Simulation summary

Compound, Space group, Method, Remark, Result
K2NiF4-type Ca₂GeO₄, -, DFT (r2SCAN), has imaginary modes, most imaginary phonon frequency -109 cm-1; highest phonon frequency 859 cm-1; highest longitudinal phonon frequency at gamma 808 cm-1
TlSe-type GaInTe₂, I4/mcm, r2SCAN+rVV10, has imaginary modes, most imaginary phonon frequency -43 cm-1
VRuBaO₆, P312, DFT (r2SCAN), has imaginary modes, most imaginary phonon frequency -132 cm-1; highest phonon frequency 700 cm-1
TiBa₂Se₃S, Immm, r2SCAN+rVV10, has imaginary modes, most imaginary phonon frequency -121 cm-1